adsorbed SiHCl3 on clean GaAs(110), intact molecule, surface coverage 0.74 nm^-2 by r2SCAN+rVV10 (remark: at best metastable, as a reacted form is lower in r2SCAN+rVV10) => net Bader charge of the adsorbate -0.01 e, vacuum level shift upon adsorption -0.33 eV
ZnTe (F-43m) at 6.25% In occupancy of the Zn site (1.1×10²¹ In atoms per cm³), non-SOC calculation, ordered array of charge-neutral dopants, undoped r2SCAN+rVV10 cell parameters by TASK on r2SCAN geometries (remark: not checked against measurements) => calculated mean energy of the minority-spin In s level in the gap (above the valence band edge) 2.58 eV, calculated bottom of the minority-spin In s level in the gap (above the valence band edge) 2.33 eV, calculated top of the minority-spin In s level in the gap (above the valence band edge) 2.67 eV, filling of the minority-spin In s level in the gap 0.0 %, share on In of the minority-spin In s level in the gap 36 %